Computed values

[r2SCAN+D3(BJ)] tetragonal K₂CaGeO₄ (No. 82) (remark: doubtful): direction-averaged hole mass mh (harmonic mean) = 6.717 mₑ
[LDA] tetragonal AgZn₂AlTe₄ (No. 121): direction-averaged hole mass mh (harmonic mean) = 0.194 mₑ
[r2SCAN+D3(BJ)-ATM] tetragonal YNbO₄ (No. 141): direction-averaged hole mass mh (harmonic mean) = 1.534 mₑ
[r2SCAN] monoclinic B₅N₂P₂As (No. 8) (remark: doubtful): direction-averaged hole mass mh (harmonic mean) = 0.332 mₑ
[BEEF-vdW] triclinic K₆B₂As₃P (No. 1): direction-averaged hole mass mh (harmonic mean) = 1.079 mₑ, alloy formation enthalpy from the C2/c parent compounds K₃BP₂ and K₃BAs₂ = 0.481 meV per atom
[r2SCAN] monoclinic Sn₄AsI₅ (No. 12): direction-averaged hole mass mh (harmonic mean) = 0.138 mₑ
[PBEsol] trigonal CsInW₂O₈ (No. 164) (remark: doubtful): direction-averaged hole mass mh (harmonic mean) = 3.223 mₑ
[HLE17] Mg4O3F2 (C2/m): direction-averaged hole mass mh (harmonic mean) = 3.071 mₑ
[rMGGAC] triclinic Mg₃Zn₃S₂Te₄ (No. 1) (remark: doubtful): direction-averaged hole mass mh (harmonic mean) = 0.691 mₑ
[TASK] tetragonal Mg₂NaAlTe₄ (No. 121) (remark: doubtful): direction-averaged hole mass mh (harmonic mean) = 0.623 mₑ
[PBEsol] rhombohedral Na₂HfSeO₆ (No. 148): direction-averaged hole mass mh (harmonic mean) = 2.758 mₑ, G_Hill = 88.39 GPa, Young's modulus (Voigt–Reuss–Hill average) = 222.6 GPa, elastic constant C11 = 291.5 GPa, elastic constant C12 = 89.22 GPa
[r2SCAN] HgZn3SeTe2S (Pm) (remark: doubtful): direction-averaged hole mass mh (harmonic mean) = 0.473 mₑ
[PBEsol] trigonal Mg₂HgZn₃Te₆ (No. 156): direction-averaged hole mass mh (harmonic mean) = 0.203 mₑ, G_Hill = 16.39 GPa, Young's modulus (Voigt–Reuss–Hill average) = 43.63 GPa, elastic constant C11 = 68.53 GPa, elastic constant C12 = 31.17 GPa
[r2SCAN] monoclinic BaSrBi₂O₂Se₃ (No. 8) (remark: doubtful): direction-averaged hole mass mh (harmonic mean) = 0.550 mₑ
[mTASK] orthorhombic ordered Sn₀.₇₅Si₀.₂₅O₂ (No. 71): direction-averaged hole mass mh (harmonic mean) = 1.420 mₑ
[r2SCAN] monoclinic Ga₂Al₄N₃P₃ (No. 8): direction-averaged hole mass mh (harmonic mean) = 0.455 mₑ